Within TM, Ca4Mg (space group I4/m, tetragonal) is found to have a D(E) averaged from about 0.2 eV below to about 0.2 eV above EF of 1.164 states/eV per atom. The (001) surface of Ti2Ge (space group I4/mmm) (7.1 Å film) was studied in DFT-PBEsol, where its D(E) averaged from about 0.2 eV below to about 0.2 eV above EF equals 1.439 states/eV per atom. Within DFT-PBEsol, CaCo2Si2 (space group I4/mmm, tetragonal) is found to have a D(E) averaged from about 0.2 eV below to about 0.2 eV above EF of 0.421 states/eV per atom. The (100) surface of LaCuIn3 (space group I4mm) (6.8 Å film) was studied in DFT-r2SCAN (remark: doubtful), where its D(E) averaged from about 0.2 eV below to about 0.2 eV above EF equals 0.502 states/eV per atom.